NiSi(010) (clean surface, Pnma indexing, b = shortest axis), C atom (bonded to 3 H and Si; one of 3 alike) of intact adsorbed SiHMe3, adsorbed at an areal density of 0.89/nm²; RPBE ΔSCF on r2SCAN+rVV10 geometries (remark: not checked against measurements; the thin slab distorts; the surface is metastable, as it has a lower form; the hole is probably overscreened in this small cell); core-level C 1s binding-energy shift (relative to C bonded to 3 H and Si in gaseous SiHMe3, after adding the adsorbate-free surface's work function): -0.80 eV
amorphous-phase Al2O3, reaction Al-O + CH3OH → Al-OCH3 + H-O of one molecule with one Al-O bond, for cleavage of one 1.73 Å bond selected for a low transition-state energy, where the attacked Al has 4 O neighbors and the departing O has 3 Al neighbors, with angles of 127° and 134° to the bond at that O; r2SCAN on r2SCAN+rVV10 geometries (remark: not checked against measurements; a learned potential made the glass; other bonds change too; the search is unsure in glasses with a metal; includes a lasting rearrangement of the glass); energy of the molecule beside the bond before it reacts (relative to the free gas and the empty glass): 1.33 eV
gaseous CH3Br, name: bromomethane; CCSD(T)//ωB97X-D3(BJ); vertical ionization energy: 10.49 eV; adiabatic ionization energy: 10.39 eV
amorphous indium gallium zinc oxide with an atomic ratio of In:Ga:Zn = 3:1:2, In atom (bonded to 5 O; 3.52 Å from the defect) at interstitial H (charge +1; as a hydroxyl; nearest metals In at 2.6 Å, In at 2.6 Å, In at 2.7 Å, Ga at 2.8 Å and Ga at 2.9 Å); DFT-r2SCAN (remark: not checked against measurements; a learned potential made the glass; without the cell's charged background, about 0.2 eV higher per unit of positive charge; with the core hole its sign may differ); initial-state In 1s binding-energy shift (relative to its element's mean in the defect-free film): 0.12 eV; initial-state In 1s binding-energy shift (relative to the same atom without the defect): 0.14 eV
Sc-doped, O-deficient tetragonal ZrO2 (P42/nmc) with Sc on 6.25% of cation sites and compensating vacancies on 1.56% of O sites, Zr30Sc2O63 SQS supercell, one configuration, matched to the polar phase's (001) plane at -1% biaxial strain, own lowest-energy orientation; DFT-PBEsol (remark: the same calculation in r2SCAN+rVV10 missed its lab check); mean static permittivity (at fixed strain): 45.1; static permittivity normal to the film (at fixed strain, with its fourfold axis in the film's plane): 59.1; lowest principal static permittivity (at fixed strain): 20.6; middle principal static permittivity (at fixed strain): 53.7; highest principal static permittivity (at fixed strain): 60.9
Ir3Ge7 (space group Im-3m), at the r2SCAN equilibrium geometry; DFT-HSE06 (remark: its Fermi surface is small, so slight doping could change this greatly); ballistic conductance per area (across the (001) plane): 0.0177 ×10¹⁵ S/m²; ballistic conductance per area (across the (110) plane): 0.0174 ×10¹⁵ S/m²; ballistic conductance per area (across the (111) plane): 0.0174 ×10¹⁵ S/m²
2×1-reconstructed Si(100) slab with both atoms of every dimer singly H-terminated, surface Si atom (bonded to 3 Si, and to N of the adsorbate; level with the adsorbate-free surface's top heavy atom) beside the adsorbed product of the step Si-H* + Hf(NEtMe)4 → Si-NEtMe* + HfH(NEtMe)3, adsorbed at an areal density of 0.85/nm²; HSE06 ΔSCF on r2SCAN+rVV10 geometries (remark: the product may have lower forms); core-level Si 2p3/2 binding energy (from the vacuum level of the adsorbate-free surface, calibrated to one measured line): 104.44 eV; core-level Si 2p3/2 binding-energy shift (relative to the substrate's own line): 0.53 eV
(0001) surface of β-Si3N4 bearing 6.0 NH2 and 6.0 NH per square nanometer, band of the C-H stretch of CH3 bonded to N (the lower in wavenumber of 2 such; 2 modes per cell) at the reacting site after the step N-H* + SiMe3(NMe2) → N-SiMe2(NMe2)* + CH4, 1.5 nm² supercell; r2SCAN+rVV10 (remark: such values missed their lab check in r2SCAN+rVV10; the product may have lower forms); harmonic wavenumber of the band's lowest mode: 2920 cm-1; harmonic wavenumber of the band's highest mode: 2930 cm-1
gas-phase dissociative electron attachment e⁻ + PH2(NHMe) → PH(NHMe)⁻ + H; ωB97M-V//ωB97X-D3(BJ) (remark: not checked against measurements); thermochemical threshold energy at 0 K: 2.55 eV
oxygen vacancy in amorphous indium–gallium–zinc oxide (In:Ga:Zn atomic ratio 1:1:4), EF − E_CBM = 0, Δμ = 0 with respect to ½O2; DFT-r2SCAN (remark: a learned potential made the glass; not checked against measurements); standard deviation over samples of the formation energy at the most stable site (charge +2): 0.13 eV; standard deviation over samples of the formation energy at the most stable site (charge 0): 0.20 eV
H abstraction from adsorbed cyclo[CH2CH2CH2CH2CH] giving adsorbed cyclo[CH2CH2CH2CHCH] and adsorbed H on Si-terminated C54-TiSi2(111); rev-vdW-DF2 (remark: this method missed its lab check); activation barrier from the adsorbed reactant: 1.22 eV
free-standing HfO2 slab (parent phase: polar orthorhombic Pca21, orientation: (100), cation layers: 12), polar axis ∥ c, adsorbate-free; r2SCAN+rVV10 (remark: this method missed its lab check); change from the bulk in the spacing between cation layers 1 and 2 (counted from the surface, mean of both faces): 1.3 %; change from the bulk in the spacing between cation layers 2 and 3 (counted from the surface, mean of both faces): 0.8 %; change from the bulk in the spacing between cation layers 3 and 4 (counted from the surface, mean of both faces): 0.3 %; change from the bulk in the spacing between cation layers 4 and 5 (counted from the surface, mean of both faces): 0.1 %; change from the bulk in the spacing between cation layers 5 and 6 (counted from the surface, mean of both faces): 0.1 %; change from the bulk in the spacing between cation layers 6 and 7 (counted from the surface, mean of both faces): 0.1 %